We ran PET-MAD-S 1.6 (machine-learned potential) on TiNbGe2Si2 [C2] (-0.5% uniaxial strain parallel to [100]) and found that its energy relative to the unstrained cell is 0.293 meV/atom and its uniaxial stress, positive in tension is -1.238 GPa.

We ran DFT (PBEsol) on NaLaSbI [P4/mmm] (remark: doubtful: the gap is so narrow that the bands may be crossed or inverted) and found that its calculated band gap is 0.04 eV.

When an atomically thin sheet of InSbTe3 is calculated with DFT (PBE) (remark: doubtful), the density of states within about 0.2 eV of the Fermi level is 0.072 states/eV per atom.

When PbCdTe2 [I4/mcm] is calculated with SevenNet-0 (machine-learned potential), the formation energy is -0.31 eV/atom.